DFT results

[r²SCAN on HSE06 geometries] corundum (Al2O3), Zn(Al)–H(i) complex, charge +2, spin 1, about C1 symmetry, nucleus: H with 1 O at 0.99 Å, part of the defect, 2.93 Å from the atom with the most spin: ¹H isotropic hyperfine coupling constant = -0.39 MHz, ¹H dipolar hyperfine coupling T (A∥ = a_iso + 2T) = 1.98 MHz, site spin magnetisation (Voronoi-cell integration) = 0.001 electrons